Simulation summary

Crystal, System, Method, Remark, Result
single Ar atom inserted into amorphous Ta2N, "mean over cells, without zero-point energy", PBEsol on rescaled r2SCAN geometries, not checked against measurements; the chain of hops may not join up in DFT; leaves out a cell with no converged saddle; for H in metallic glasses such barriers are mostly above the measured ones; a learned potential made the glass, "activation energy for argon permeation per atom, relative to the gas 8.74 eV"
amorphous In-Zn-O with In:Zn = 1:1, "Zn atom (bonded to 4 O; 3.53 Å from the defect) at interstitial H (charge -1; as H on metal; nearest metals In at 1.9 Å, In at 2.0 Å, In at 2.6 Å, In at 3.2 Å and In at 3.5 Å)", DFT-r2SCAN, "not checked against measurements; a learned potential made the glass; usually not the lowest form at this charge; without the cell's charged background, about 0.2 eV higher per unit of positive charge; with the core hole its sign may differ", initial-state zinc 1s core-electron binding energy minus its mean value in the film without defects 0.07 eV; initial-state Zn 1s core-level shift (CLS) from the same atom's binding energy in the pristine structure 0.02 eV
Ge(111):H, "reaction SiH3CH3(g) + H* → SiH2CH3* + H2(g) (exchange with a surface group; the two bonds swap partners) at a surface Ge atom, 1.25 nm² cell", r2SCAN+rVV10, -, new Si-Ge bond length in the product 2.38 Å
polar orthorhombic (Pca21) HfO2 with Al on 12.5% of the cation sites and W on 6.25% of the cation sites, "stress-free, one quasi-random Hf26Al4W2O64 cell", r2SCAN+rVV10, -, crystallographic density 9.739 g/cm^3; effective frequency of the polar lattice vibrations 286 cm^-1
"loss of one H atom from adsorbed AlH(CH3)F to the Al/Ru-terminated RuAl(110) surface, leaving Al(CH3)F* and H*", -, harmonic transition-state theory on r2SCAN+rVV10//rev-vdW-DF2, the same calculation in rev-vdW-DF2 missed its lab check on barriers; the slab's lower magnetic state isn't used, "log₁₀ of the forward rate constant k_f (s⁻¹) at 200 °C 12.7; log₁₀ of the forward rate constant k_f (s⁻¹) at 300 °C 12.8; log₁₀ of the forward rate constant k_f (s⁻¹) at 400 °C 12.9; lg(k_rev/s⁻¹) at 300 °C, site-normalised, unit coverages 12.6; log10 of the reactive sticking probability at 300 °C 0.0"
a free-standing (101) film of 6 cation layers cut from tetragonal (P42/nmc) HfO2, "indexed on a 3.6 × 3.6 × 5.2 Å cell, bare, doped with 1 Ba for Hf and 1 O vacancy per 45 Å² cell, dopants in the second cation layer", one-shot HSE06 on r2SCAN+rVV10 orbitals and geometries, the same calculation in r2SCAN+rVV10 missed its lab check; the doped film is only metastable; includes the doped film's leaving its phase with the dopants in the middle, "ΔE(Ba, middle → segregated site), negative if favorable 0.298 eV per Ba"
"W(Ag) Σ3 (112)/[1-10] symmetric tilt grain boundary, bcc W host with Ag at the boundary", "substituting on the most compressed W site, one solute atom per 0.74 nm²", DFT-r2SCAN, this method missed its lab check, energy change on moving the solute from a substitutional site in bulk W to the segregation site -0.01 eV
amorphous indium gallium zinc oxide with an atomic ratio of In:Ga:Zn = 5:1:6, "In atom (bonded to 6 O; 3.44 Å from the defect) at an O vacancy (charge +2; the missing O was bonded to 2 In and 2 Zn; nearest metals In at 2.2 Å, Zn at 2.5 Å, Zn at 2.5 Å, Zn at 2.9 Å and Zn at 3.2 Å)", HSE06 on r2SCAN geometries, "such values missed their lab check, which had only other elements; a learned potential made the glass; includes a lasting rearrangement of the glass", quadrupole coupling constant C_Q of ¹¹⁵In 157 MHz
4H-SiC, "Be_C defect, 4H polytype, charge +1, spin 3/2, on the quasi-cubic site of C, about C3v symmetry, nucleus: C with 4 Si at 1.87 to 1.89 Å, 3.17 Å from the atom with the most spin, mean of 3 alike", DFT-HSE06, this charge is never the stable one, principal ¹³C hyperfine coupling constant of smallest magnitude 2.78 MHz; ¹³C hyperfine principal value A_2 (intermediate in magnitude) 3.45 MHz; ¹³C hyperfine tensor eigenvalue with the largest absolute value 8.91 MHz; core contribution to A_iso(¹³C) -2.00 MHz
Mn on Mo's site beside an adatom of H in free-standing monolayer 2H-MoTe2, -, r2SCAN+rVV10, "the same atoms are lower as another defect; a lower bound, as the guest's own compounds aren't counted; not checked against measurements", "formation energy of the neutral defect in the Mo-rich limit, μ_Mn from α-Mn, μ_H from H2 gas 1.55 eV; formation energy of the neutral defect in the Te-rich limit, μ_Mn from α-Mn, μ_H from H2 gas 0.89 eV"
an adlayer of CHC on Al-terminated D023-ZrAl3(110), 1.47 nm² cell, optB88-vdW//rev-vdW-DF2, not checked against measurements; the surface itself rearranges, "average formation energy per adsorbate with respect to CH4 and H2 gases, 5.4 adsorbates/nm² 2.85 eV; average formation energy per adsorbate with respect to CH4 and H2 gases, 6.8 adsorbates/nm² 2.96 eV; average formation energy per adsorbate with respect to CH4 and H2 gases, 8.2 adsorbates/nm² 3.10 eV; average formation energy per adsorbate with respect to CH4 and H2 gases, 11.6 adsorbates/nm² 3.30 eV"
amorphous Ga-Zn oxide (Ga:Zn = 1:1), "Zn atom (bonded to 4 O; 3.06 Å from the defect) at interstitial H (charge -1; as a hydroxyl; nearest metals Zn at 2.4 Å, Ga at 2.5 Å, Ga at 2.6 Å, Zn at 2.6 Å and Ga at 2.9 Å)", HSE06 on r2SCAN geometries, such values missed their lab check; a learned potential made the glass; metals trap two of the electrons, ⁶⁷Zn C_Q 16.9 MHz
ferroelectric orthorhombic HfO2, "La_Hf defect, charge +2, spin 3/2, about C1 symmetry, nucleus: O with 2 Hf at 2.01 to 2.12 Å, 1 O at 2.29 Å and 1 La at 2.48 Å, 2.29 Å from the atom with the most spin", r2SCAN on HSE06 geometries, "a lower, rearranged state exists; the ground state is unsure; the defect's images may have set the spin's place; the electron may be partly the host's own; in a test radical the isotropic part was over 25% off the all-electron value", ¹⁷O isotropic hyperfine coupling constant -20.0 MHz; uniaxial hyperfine constant b of the oxygen-17 nucleus (A∥ = a + 2b) -19.1 MHz
Ti(OiPr)4 adsorbed on bare GaAs(110), "coverage 0.55 per nm², intact", ωB97M-V//r2SCAN+rVV10, the same calculation in r2SCAN+rVV10 missed its lab check, adsorption energy E_ads (negative = exothermic) -2.04 eV
aqueous H2O2 with HF oxidizing the Ge-Ge bond of the germanium model cluster Ge(GeH3)2(OH)-GeH3, "3 further explicit waters, etchant at 1 mol/L, its parts already together, multistep oxidation", ωB97M-V/C-PCM//B3LYP-D4, "this method missed its lab check; no saddle was found, so a constrained structure stands in for it", ΔG at 25 °C from the separated reactants to the first transition state (Ge–O bond formation with hydrogen transfer) 88.9 kJ/mol
splitting of surface-bound H2O2 into 2 surface-bound OH fragments on rhodium(111) with a pre-existing oxygen coverage of 11.9 atoms per nm², 1.01 nm² cell, r2SCAN+rVV10//rev-vdW-DF2, not checked against measurements; the slab's lower magnetic state isn't used, "reaction energy E_rxn, non-interacting separate adsorbates -1.38 eV"